PBEsol on HSE06 geometries predicts that Fe at the Mg position (Fe_Mg) in rock-salt MgO (charge 0, spin 2, about C2h symmetry, nucleus: Mg with 6 O at 2.09 to 2.10 Å, 4.22 Å from the atom with the most spin, mean of 2 alike) has a magnesium-25 quadrupole coupling constant eQV_zz/h of -0.07 MHz and an atomic spin population (Voronoi partitioning) of 0.005 electrons.